DFT results

We ran r²SCAN+rVV10//rev-vdW-DF2 on the reaction MoOF4* → MoOF3* + F* on Mo(110) (remark: this method puts whole depositions too far uphill) and found that its reaction energy (each species adsorbed separately) is -0.57 eV.

When the reaction Si-H + H2O → Si-OH + H2 of one molecule with one Si-H bond in silicon (amorphous, hydrogenated, 10 at.% H, cell formula H12Si108) (search over bonds of this kind, lowest result) is calculated with r²SCAN on r²SCAN+rVV10 geometries (remark: the same calculation in r2SCAN+rVV10 missed its lab check on reaction energies; a learned potential made the glass; some cells of the glass have a lower form), the reaction energy (from the free gas and the empty glass, with the by-product removed to the gas, negative if favourable) is -0.68 eV.